DFT results

I6K2RbSc [R3]; r²SCAN+rVV10; volume: 45.4 Å³ per atom
Ba2CeNiO5 [Cmc21]; r²SCAN+U; calculated band gap: 1.73 eV